Calculated properties

crystal, symmetry, theory, bulk modulus [GPa]
ordered Sc3Mg0.5Cd0.5C, #225, vdW-DF-cx, 93
lanthanum tungsten boride LaWB4, #65, PET-MAD-S 1.6 (machine-learned potential), 183
Hf2ZrTiN4, C2/m, GGA-PBEsol, 273
ordered LiZn0.75Cd0.25As, #215, PBE+D3(BJ)+U, 60
Al4Sb2AsP, P-42m, PET-OMat-S (machine-learned potential), 59
Pb3STe2, #139, GGA-PBEsol, 48
YScN2, P4/mmm, GGA-PBEsol, 180
ordered GaTe0.5Se0.5, #156, MACE-MPA-0+D3(BJ) (machine-learned potential), 31
Pb3Cd3Se2STe3, #8, SevenNet-0 (machine-learned potential), 45
Ge5Si7, Cm, GFN1-xTB (tight binding), 79
Ga5N2P2As, #160, PET-OMAD-S (machine-learned potential), 96
ordered In0.75Ga0.25N, #215, SevenNet-l3i5+D3(BJ) (machine-learned potential), 142
HfWO4, Cmmm, GGA-PBEsol, 254
ordered Sn0.5Ge0.5Se2, #12, MACE-MPA-0+D3(BJ) (machine-learned potential), 29
HfSnS2Se2, P2/m, PET-OMAD-S+D3(BJ) (machine-learned potential), 43
ZnGeAsP, #24, GGA-PBEsol, 76